Relaxed structures from a DFT study of the reaction Ga(C2H5)3(g) → Ga(C2H5)2* + C2H5* (dissociative adsorption) at the two atoms of one dimer (bare As and bare As) on clean AlAs(001)-c(4×4)β

They can include metastable forms and reference structures, such as a clean host or a free molecule. Learned potentials proposed many of the starting structures, and made any amorphous part.

A slab (Al24As38H12), relaxed in r2SCAN+rVV10 with the first 28 atoms held:
74
Lattice="11.331 0 0 0 11.331 0 0 0 27.5" pbc="T T F"
H 0.594 0.594 6
H 6.259 0.594 6
H 2.239 2.239 6
H 7.904 2.239 6
H 5.072 5.072 6
H 10.737 5.072 6
H 0.594 6.259 6
H 6.259 6.259 6
H 2.239 7.904 6
H 7.904 7.904 6
H 5.072 10.737 6
H 10.737 10.737 6
As 1.416 1.416 6.994
As 7.082 1.416 6.994
As 4.249 4.249 6.994
As 9.915 4.249 6.994
As 1.416 7.082 6.994
As 7.082 7.082 6.994
As 4.249 9.915 6.994
As 9.915 9.915 6.994
Al 2.833 0 8.41
Al 8.498 0 8.41
Al 0 2.833 8.41
Al 5.665 2.833 8.41
Al 2.833 5.665 8.41
Al 8.498 5.665 8.41
Al 0 8.498 8.41
Al 5.665 8.498 8.41
As 9.911 1.427 9.83
As 4.226 1.476 9.829
As 1.476 4.226 9.829
As 7.109 4.214 9.824
As 4.214 7.109 9.824
As 9.922 7.126 9.825
As 1.427 9.911 9.83
As 7.126 9.921 9.825
Al 5.695 0.057 11.196
Al 5.616 5.616 11.193
Al 0.057 5.695 11.196
Al 0.038 0.038 11.273
Al 2.884 2.884 11.33
Al 8.558 2.865 11.261
Al 2.864 8.558 11.261
Al 8.635 8.635 11.257
As 7.114 7.114 12.405
As 10.04 4.236 12.6
As 4.236 10.04 12.601
As 7.114 1.449 12.676
As 1.45 1.45 12.695
As 1.449 7.114 12.676
As 4.273 4.273 12.819
As 10.001 10.001 12.819
Al 8.535 5.712 13.748
Al 5.712 8.535 13.748
Al 2.87 0.051 14.158
Al 8.624 0.23 14.19
Al 5.621 2.687 14.191
Al 0.051 2.87 14.158
Al 2.687 5.621 14.191
Al 0.23 8.623 14.19
As 7.186 4.406 15.284
As 9.834 7.069 15.282
As 4.407 7.186 15.283
As 7.069 9.834 15.282
As 4.213 1.385 15.722
As 10.026 1.544 15.716
As 1.384 4.213 15.722
As 1.543 10.026 15.715
As 6.212 6.211 16.711
As 8.032 8.032 16.719
As 8.943 3.479 16.789
As 10.778 5.311 16.782
As 3.479 8.942 16.788
As 5.311 10.778 16.781

A slab (Al24As38C6GaH27), relaxed in r2SCAN+rVV10 with the first 28 atoms held:
96
Lattice="11.331 0 0 0 11.331 0 0 0 27.5" pbc="T T F"
H 0.594 0.594 6
H 6.259 0.594 6
H 2.239 2.239 6
H 7.904 2.239 6
H 5.072 5.072 6
H 10.737 5.072 6
H 0.594 6.259 6
H 6.259 6.259 6
H 2.239 7.904 6
H 7.904 7.904 6
H 5.072 10.737 6
H 10.737 10.737 6
As 1.416 1.416 6.994
As 7.082 1.416 6.994
As 4.249 4.249 6.994
As 9.915 4.249 6.994
As 1.416 7.082 6.994
As 7.082 7.082 6.994
As 4.249 9.915 6.994
As 9.915 9.915 6.994
Al 2.833 0 8.41
Al 8.498 0 8.41
Al 0 2.833 8.41
Al 5.665 2.833 8.41
Al 2.833 5.665 8.41
Al 8.498 5.665 8.41
Al 0 8.498 8.41
Al 5.665 8.498 8.41
As 9.911 1.426 9.829
As 4.229 1.475 9.828
As 1.476 4.227 9.828
As 7.108 4.215 9.826
As 4.216 7.108 9.825
As 9.919 7.129 9.824
As 1.427 9.91 9.83
As 7.127 9.921 9.825
Al 5.696 0.055 11.197
Al 5.618 5.618 11.198
Al 0.056 5.7 11.19
Al 0.037 0.036 11.272
Al 2.886 2.885 11.327
Al 8.556 2.862 11.26
Al 2.867 8.557 11.262
Al 8.632 8.633 11.26
As 7.113 7.116 12.418
As 10.038 4.242 12.588
As 4.238 10.038 12.601
As 1.453 1.449 12.686
As 7.115 1.445 12.68
As 1.449 7.114 12.676
As 4.272 4.271 12.82
As 9.999 9.998 12.822
Al 8.535 5.706 13.752
Al 5.709 8.537 13.761
Al 0.054 2.878 14.136
Al 2.868 0.051 14.154
Al 8.629 0.23 14.195
Al 5.619 2.683 14.193
Al 2.685 5.62 14.192
Al 0.234 8.627 14.19
As 7.186 4.396 15.285
As 9.855 7.045 15.286
As 4.396 7.187 15.292
As 7.056 9.846 15.299
As 4.207 1.383 15.721
As 10.044 1.551 15.692
As 1.388 4.201 15.715
As 1.538 10.035 15.714
As 6.192 6.188 16.717
As 8.016 7.996 16.674
As 8.946 3.455 16.79
As 10.784 5.282 16.794
As 3.458 8.942 16.804
As 5.291 10.78 16.802
H 9.659 10.708 17.707
H 11.256 8.196 17.865
H 8.032 11.259 18.075
C 8.922 10.793 18.513
C 0.038 8.272 18.952
H 9.774 1.338 19.248
H 0.896 7.65 19.227
H 5.952 8.586 19.153
Ga 8.51 8.969 19.189
H 0.308 9.312 19.154
H 9.872 6.806 19.526
C 9.486 0.35 19.625
C 10.089 7.868 19.682
H 6.93 6.303 19.783
C 6.728 8.473 19.919
H 10.377 11.242 20.081
H 8.758 0.51 20.425
C 6.691 7.071 20.526
H 6.481 9.226 20.678
H 10.225 7.977 20.765
H 5.71 6.821 20.941
H 7.424 6.966 21.329

A slab (Al24As38C6GaH27), relaxed in r2SCAN+rVV10 with the first 28 atoms held:
96
Lattice="11.331 0 0 0 11.331 0 0 0 27.5" pbc="T T F"
H 0.594 0.594 6
H 6.259 0.594 6
H 2.239 2.239 6
H 7.904 2.239 6
H 5.072 5.072 6
H 10.737 5.072 6
H 0.594 6.259 6
H 6.259 6.259 6
H 2.239 7.904 6
H 7.904 7.904 6
H 5.072 10.737 6
H 10.737 10.737 6
As 1.416 1.416 6.994
As 7.082 1.416 6.994
As 4.249 4.249 6.994
As 9.915 4.249 6.994
As 1.416 7.082 6.994
As 7.082 7.082 6.994
As 4.249 9.915 6.994
As 9.915 9.915 6.994
Al 2.833 0 8.41
Al 8.498 0 8.41
Al 0 2.833 8.41
Al 5.665 2.833 8.41
Al 2.833 5.665 8.41
Al 8.498 5.665 8.41
Al 0 8.498 8.41
Al 5.665 8.498 8.41
As 9.91 1.427 9.83
As 4.227 1.476 9.828
As 1.475 4.228 9.829
As 7.108 4.215 9.824
As 4.216 7.107 9.826
As 9.921 7.126 9.826
As 1.427 9.91 9.829
As 7.128 9.921 9.825
Al 5.698 0.058 11.194
Al 5.619 5.617 11.197
Al 0.056 5.696 11.199
Al 0.037 0.036 11.271
Al 2.885 2.886 11.328
Al 8.557 2.867 11.261
Al 2.864 8.556 11.26
Al 8.633 8.632 11.258
As 7.117 7.112 12.415
As 10.037 4.238 12.602
As 4.239 10.039 12.593
As 1.45 1.451 12.686
As 7.113 1.454 12.677
As 1.45 7.115 12.68
As 4.273 4.272 12.82
As 9.999 9.998 12.819
Al 5.705 8.532 13.749
Al 8.539 5.711 13.763
Al 2.877 0.057 14.144
Al 8.626 0.234 14.184
Al 5.622 2.692 14.198
Al 0.048 2.863 14.151
Al 2.687 5.618 14.195
Al 0.233 8.628 14.191
As 7.186 4.411 15.303
As 9.859 7.055 15.295
As 4.401 7.187 15.293
As 7.051 9.854 15.272
As 4.21 1.386 15.721
As 10.031 1.533 15.708
As 1.386 4.198 15.716
As 1.545 10.044 15.696
As 6.202 6.217 16.734
As 8.025 8.041 16.668
As 8.942 3.454 16.8
As 10.783 5.278 16.797
As 3.457 8.948 16.792
As 5.295 10.777 16.792
H 8.286 11.18 17.846
H 11.236 9.196 17.971
H 10.938 7.541 18.483
C 10.842 8.587 18.79
C 8.419 10.942 18.909
H 10.459 0.377 18.985
H 8.317 5.943 18.969
Ga 8.925 9.028 19.099
H 9.243 1.58 19.404
H 7.452 11.128 19.387
C 9.503 0.52 19.495
H 6.809 7.799 19.902
H 1.387 8.559 19.924
C 8.363 6.283 20.012
C 0.333 8.822 20.063
C 7.87 7.721 20.16
H 9.408 6.182 20.317
H 0.303 9.868 20.377
H 9.667 0.324 20.559
H 7.777 5.57 20.599
H 11.293 8.224 20.9
H 7.937 8.032 21.209

A slab (Al24As38C6GaH27), relaxed in r2SCAN+rVV10 with the first 28 atoms held:
96
Lattice="11.331 0 0 0 11.331 0 0 0 27.5" pbc="T T F"
H 0.594 0.594 6
H 6.259 0.594 6
H 2.239 2.239 6
H 7.904 2.239 6
H 5.072 5.072 6
H 10.737 5.072 6
H 0.594 6.259 6
H 6.259 6.259 6
H 2.239 7.904 6
H 7.904 7.904 6
H 5.072 10.737 6
H 10.737 10.737 6
As 1.416 1.416 6.994
As 7.082 1.416 6.994
As 4.249 4.249 6.994
As 9.915 4.249 6.994
As 1.416 7.082 6.994
As 7.082 7.082 6.994
As 4.249 9.915 6.994
As 9.915 9.915 6.994
Al 2.833 0 8.41
Al 8.498 0 8.41
Al 0 2.833 8.41
Al 5.665 2.833 8.41
Al 2.833 5.665 8.41
Al 8.498 5.665 8.41
Al 0 8.498 8.41
Al 5.665 8.498 8.41
As 9.91 1.427 9.829
As 4.228 1.475 9.829
As 1.476 4.228 9.829
As 7.108 4.215 9.825
As 4.215 7.109 9.825
As 9.919 7.128 9.825
As 1.427 9.91 9.829
As 7.126 9.921 9.826
Al 5.695 0.055 11.199
Al 5.62 5.62 11.196
Al 0.056 5.698 11.194
Al 0.036 0.036 11.27
Al 2.886 2.885 11.328
Al 8.557 2.864 11.26
Al 2.865 8.558 11.261
Al 8.633 8.634 11.261
As 7.115 7.116 12.418
As 10.038 4.24 12.595
As 4.234 10.039 12.603
As 1.451 1.449 12.684
As 7.116 1.447 12.678
As 1.448 7.116 12.677
As 4.275 4.276 12.817
As 10.001 10 12.822
Al 8.538 5.709 13.756
Al 5.706 8.535 13.758
Al 0.052 2.869 14.142
Al 2.863 0.053 14.153
Al 8.63 0.233 14.194
Al 5.623 2.691 14.188
Al 2.688 5.622 14.189
Al 0.235 8.629 14.193
As 7.192 4.398 15.291
As 9.858 7.051 15.291
As 4.395 7.189 15.295
As 7.054 9.85 15.29
As 4.205 1.393 15.709
As 10.041 1.544 15.709
As 1.393 4.2 15.706
As 1.538 10.035 15.72
As 6.196 6.191 16.718
As 8.007 8 16.668
As 8.955 3.463 16.799
As 10.805 5.291 16.793
As 3.469 8.956 16.803
As 5.298 10.806 16.794
H 8.788 10.877 17.736
H 5.72 8.627 18.709
C 8.932 10.68 18.805
H 8.547 5.735 18.979
H 10.017 10.68 18.953
H 10.398 7.558 19.184
Ga 8.236 8.871 19.262
H 7.202 0.525 19.425
H 8.698 1.451 19.373
C 8.277 0.47 19.615
C 6.281 8.695 19.65
C 9.026 6.046 19.917
C 9.531 7.486 19.851
H 9.829 5.328 20.11
H 6.059 6.575 20.106
H 5.976 9.658 20.078
C 5.869 7.546 20.568
H 8.406 0.324 20.691
H 8.277 5.918 20.699
H 4.804 7.584 20.816
H 9.903 7.795 20.835
H 6.423 7.564 21.51

A slab (Al24As38C6GaH27), relaxed in r2SCAN+rVV10 with the first 28 atoms held:
96
Lattice="11.331 0 0 0 11.331 0 0 0 27.5" pbc="T T F"
H 0.594 0.594 6
H 6.259 0.594 6
H 2.239 2.239 6
H 7.904 2.239 6
H 5.072 5.072 6
H 10.737 5.072 6
H 0.594 6.259 6
H 6.259 6.259 6
H 2.239 7.904 6
H 7.904 7.904 6
H 5.072 10.737 6
H 10.737 10.737 6
As 1.416 1.416 6.994
As 7.082 1.416 6.994
As 4.249 4.249 6.994
As 9.915 4.249 6.994
As 1.416 7.082 6.994
As 7.082 7.082 6.994
As 4.249 9.915 6.994
As 9.915 9.915 6.994
Al 2.833 0 8.41
Al 8.498 0 8.41
Al 0 2.833 8.41
Al 5.665 2.833 8.41
Al 2.833 5.665 8.41
Al 8.498 5.665 8.41
Al 0 8.498 8.41
Al 5.665 8.498 8.41
As 9.915 1.435 9.831
As 4.236 1.455 9.834
As 1.467 4.228 9.836
As 7.101 4.227 9.815
As 4.22 7.115 9.827
As 9.905 7.135 9.818
As 1.441 9.91 9.833
As 7.131 9.905 9.821
Al 5.686 0.001 11.201
Al 8.557 2.89 11.242
Al 5.622 5.627 11.2
Al 0.021 5.698 11.187
Al 0.04 0.033 11.263
Al 2.9 2.884 11.316
Al 2.893 8.575 11.275
Al 8.63 8.632 11.276
As 7.107 7.122 12.44
As 7.134 1.416 12.596
As 9.968 4.295 12.626
As 1.434 7.127 12.612
As 1.456 1.455 12.677
As 4.282 9.994 12.701
As 4.284 4.269 12.808
As 10.01 10.006 12.823
Al 8.491 5.766 13.867
Al 5.735 8.451 13.905
Al 5.727 2.697 14.104
Al 0.022 2.889 14.089
Al 2.665 5.653 14.119
Al 2.835 0.05 14.161
Al 8.619 0.258 14.159
Al 0.26 8.615 14.163
As 7.153 4.332 15.322
As 4.352 7.022 15.35
As 9.887 7.147 15.319
As 7.143 9.869 15.323
As 4.311 1.395 15.65
As 1.371 4.227 15.608
As 10.052 1.553 15.668
As 1.568 10.003 15.722
As 10.825 5.319 16.746
As 8.998 3.48 16.77
As 3.501 8.899 16.78
As 5.33 10.743 16.787
As 5.591 5.458 16.862
As 8.328 8.317 16.872
H 10.171 10.117 16.864
H 1.592 1.859 17.619
Ga 4.459 3.255 17.601
C 9.619 9.607 17.652
H 6.816 2.146 17.818
H 8.225 11.235 18.01
H 10.33 8.981 18.199
H 2.189 4.182 18.413
C 6.037 2.442 18.528
C 1.999 2.028 18.619
C 8.919 10.599 18.565
C 2.803 3.323 18.683
H 2.611 1.155 18.87
H 5.643 1.51 18.95
H 9.655 11.258 19.031
H 7.073 4.227 19.239
H 1.155 2.04 19.318
H 8.357 10.102 19.359
C 6.611 3.321 19.637
H 3.168 3.492 19.704
H 7.378 2.794 20.214
H 5.836 3.638 20.34

A slab (Al24As38C6GaH27), relaxed in r2SCAN+rVV10 with the first 28 atoms held:
96
Lattice="11.331 0 0 0 11.331 0 0 0 27.5" pbc="T T F"
H 0.594 0.594 6
H 6.259 0.594 6
H 2.239 2.239 6
H 7.904 2.239 6
H 5.072 5.072 6
H 10.737 5.072 6
H 0.594 6.259 6
H 6.259 6.259 6
H 2.239 7.904 6
H 7.904 7.904 6
H 5.072 10.737 6
H 10.737 10.737 6
As 1.416 1.416 6.994
As 7.082 1.416 6.994
As 4.249 4.249 6.994
As 9.915 4.249 6.994
As 1.416 7.082 6.994
As 7.082 7.082 6.994
As 4.249 9.915 6.994
As 9.915 9.915 6.994
Al 2.833 0 8.41
Al 8.498 0 8.41
Al 0 2.833 8.41
Al 5.665 2.833 8.41
Al 2.833 5.665 8.41
Al 8.498 5.665 8.41
Al 0 8.498 8.41
Al 5.665 8.498 8.41
As 9.902 1.449 9.835
As 4.224 1.468 9.829
As 1.463 4.227 9.832
As 7.104 4.231 9.82
As 4.23 7.101 9.818
As 9.917 7.12 9.827
As 1.436 9.91 9.837
As 7.135 9.907 9.814
Al 5.697 0.03 11.176
Al 5.623 5.621 11.213
Al 0.029 5.676 11.211
Al 0.022 0.038 11.258
Al 2.883 2.888 11.321
Al 8.566 2.919 11.266
Al 2.9 8.555 11.253
Al 8.631 8.625 11.263
As 7.124 7.108 12.441
As 7.094 1.481 12.594
As 1.464 7.1 12.612
As 4.31 9.982 12.626
As 1.446 1.445 12.676
As 9.995 4.281 12.701
As 4.265 4.269 12.823
As 9.99 10.005 12.809
Al 8.512 5.796 13.905
Al 5.756 8.481 13.867
Al 2.898 0.031 14.089
Al 8.516 0.218 14.103
Al 0.25 8.588 14.119
Al 5.623 2.657 14.159
Al 0.083 2.866 14.161
Al 2.656 5.627 14.164
As 7.112 4.368 15.32
As 4.352 7.108 15.319
As 7.102 9.907 15.324
As 9.888 7.232 15.351
As 9.927 1.53 15.643
As 1.557 10.009 15.599
As 4.186 1.374 15.676
As 1.359 4.234 15.728
As 8.924 3.511 16.792
As 10.756 5.351 16.774
As 3.431 8.933 16.753
As 5.255 10.775 16.765
H 4.078 4.141 16.878
As 5.928 5.936 16.855
As 8.662 8.795 16.874
H 1.318 1.087 17.587
Ga 9.795 11 17.596
C 4.642 4.652 17.657
H 7.433 0.769 17.825
H 6.027 3.016 18.006
H 3.94 5.284 18.21
H 0.747 10.095 18.401
C 8.221 0.482 18.529
C 0.918 0.922 18.591
C 5.349 3.663 18.567
C 0.126 10.951 18.669
H 0.299 1.79 18.837
H 8.615 1.419 18.94
H 4.615 3.015 19.053
H 1.765 0.923 19.285
H 5.929 4.162 19.346
H 7.188 10.036 19.266
H 11.099 10.785 19.693
C 7.661 10.941 19.651
H 6.908 0.144 20.24
H 8.446 10.624 20.343

A slab (Al24As38C6GaH27), relaxed in r2SCAN+rVV10 with the first 28 atoms held:
96
Lattice="11.331 0 0 0 11.331 0 0 0 27.5" pbc="T T F"
H 0.594 0.594 6
H 6.259 0.594 6
H 2.239 2.239 6
H 7.904 2.239 6
H 5.072 5.072 6
H 10.737 5.072 6
H 0.594 6.259 6
H 6.259 6.259 6
H 2.239 7.904 6
H 7.904 7.904 6
H 5.072 10.737 6
H 10.737 10.737 6
As 1.416 1.416 6.994
As 7.082 1.416 6.994
As 4.249 4.249 6.994
As 9.915 4.249 6.994
As 1.416 7.082 6.994
As 7.082 7.082 6.994
As 4.249 9.915 6.994
As 9.915 9.915 6.994
Al 2.833 0 8.41
Al 8.498 0 8.41
Al 0 2.833 8.41
Al 5.665 2.833 8.41
Al 2.833 5.665 8.41
Al 8.498 5.665 8.41
Al 0 8.498 8.41
Al 5.665 8.498 8.41
As 9.914 1.435 9.831
As 4.236 1.455 9.834
As 1.469 4.227 9.834
As 7.101 4.226 9.815
As 4.219 7.116 9.827
As 9.905 7.135 9.818
As 1.44 9.911 9.833
As 7.131 9.905 9.82
Al 5.686 0.002 11.201
Al 8.555 2.889 11.243
Al 5.621 5.626 11.2
Al 0.023 5.697 11.185
Al 0.04 0.033 11.264
Al 2.9 2.883 11.317
Al 2.893 8.577 11.276
Al 8.63 8.632 11.275
As 7.106 7.123 12.437
As 7.131 1.415 12.598
As 9.971 4.293 12.622
As 1.435 7.126 12.611
As 1.456 1.455 12.679
As 4.28 9.998 12.702
As 4.283 4.268 12.809
As 10.009 10.005 12.823
Al 8.494 5.767 13.857
Al 5.734 8.452 13.903
Al 5.721 2.695 14.108
Al 0.021 2.888 14.09
Al 2.665 5.653 14.12
Al 2.836 0.052 14.167
Al 8.62 0.258 14.16
Al 0.259 8.613 14.162
As 7.157 4.331 15.307
As 4.355 7.021 15.348
As 9.885 7.147 15.315
As 7.142 9.871 15.321
As 1.368 4.228 15.608
As 4.306 1.399 15.666
As 10.052 1.553 15.669
As 1.571 9.995 15.723
As 10.819 5.32 16.743
As 8.993 3.483 16.763
As 5.615 5.466 16.848
As 3.504 8.893 16.783
As 5.332 10.74 16.789
As 8.326 8.314 16.868
H 10.175 10.112 16.871
Ga 4.478 3.271 17.615
C 9.616 9.601 17.656
H 6.833 2.152 17.84
H 8.232 11.238 18.008
H 2.507 5.662 18.092
H 10.323 8.972 18.206
H 1.991 3.175 18.268
C 6.039 2.434 18.54
C 8.913 10.592 18.568
C 2.876 3.613 18.729
H 5.643 1.495 18.943
C 2.673 5.099 19.015
H 9.647 11.241 19.05
H 7.047 4.22 19.29
H 8.335 10.093 19.349
H 3.544 5.54 19.509
H 3.063 3.065 19.661
C 6.585 3.305 19.669
H 1.808 5.278 19.661
H 7.345 2.779 20.256
H 5.793 3.607 20.36
